DFT results

[PBEsol] BiAuRb2 (space group Cmcm): lowest optical phonon frequency at Γ (imaginary shown as negative) = 22.79 1/cm
[r²SCAN] RhRbCs2F6 (space group R-3) (remark: doubtful): lowest optical phonon frequency at Γ (imaginary shown as negative) = 32.21 1/cm, mean high-frequency relative permittivity = 2.410, directionally averaged long-wavelength refractive index = 1.552, double refraction (n_e − n_o) = 0.000
[r²SCAN] Ba2IrCu (space group R3m), +1.5% biaxial strain in the (0001) plane: lowest optical phonon frequency at Γ (imaginary shown as negative) = 54.78 1/cm
[PBEsol] Pd2ScZn2 (space group C2/m): lowest optical phonon frequency at Γ (imaginary shown as negative) = 86.05 1/cm
[MACE-MPA-0 (machine-learned potential)] AlCu2Mn (space group Fm-3m), constrained to the MnNi2Al lattice: lowest optical phonon frequency at Γ (imaginary shown as negative) = 163.5 1/cm
[PBEsol] Al3In2As3P2 (space group R3m), (0001) biaxial strain, ε = -1%: lowest optical phonon frequency at Γ (imaginary shown as negative) = 40.16 1/cm, mean high-frequency relative permittivity = 10.11, directionally averaged long-wavelength refractive index = 3.180
[r²SCAN] GaIn2Hf (space group I-4m2), constrained to the HfIn2Al lattice: lowest optical phonon frequency at Γ (imaginary shown as negative) = 59.40 1/cm
[PBEsol] Rb6OPo2 (space group P-3m1): lowest optical phonon frequency at Γ (imaginary shown as negative) = 28.53 1/cm
[r²SCAN] RbCsHOBr (space group P1), constrained to the CsRbHOCl lattice: lowest optical phonon frequency at Γ (imaginary shown as negative) = 18.74 1/cm, mean high-frequency relative permittivity = 2.533, directionally averaged long-wavelength refractive index = 1.591
[PBEsol] Zn2CdMgS4 (space group I-42m), +0.75% [110] uniaxial strain: lowest optical phonon frequency at Γ (imaginary shown as negative) = 73.94 1/cm, mean high-frequency relative permittivity = 5.587, directionally averaged long-wavelength refractive index = 2.364
[SOGGA] ZrGa2 (space group P6/mmm), +3% shear strain between [0001] and [11-20]: lowest optical phonon frequency at Γ (imaginary shown as negative) = 42.46 1/cm
[SevenNet-0 (machine-learned potential)] MgPb3Ga4O10 (space group P1): lowest optical phonon frequency at Γ (imaginary shown as negative) = 41.75 1/cm
[HSE12s] Ni2CuIn (space group P4/mmm): lowest optical phonon frequency at Γ (imaginary shown as negative) = 117.2 1/cm
[PBEsol] MoZn3O6 (space group R3), (0001) biaxial strain, ε = -1%: lowest optical phonon frequency at Γ (imaginary shown as negative) = 61.71 1/cm, mean high-frequency relative permittivity = 6.423, directionally averaged long-wavelength refractive index = 2.534, double refraction (n_e − n_o) = -0.081
[r²SCAN] BaCu2GeS3Se (space group P1), -1% biaxial strain in the (100) plane: lowest optical phonon frequency at Γ (imaginary shown as negative) = 31.71 1/cm
[PET-OMAD-S (machine-learned potential)] InCuTi4C2 (space group P-6m2): lowest optical phonon frequency at Γ (imaginary shown as negative) = 68.92 1/cm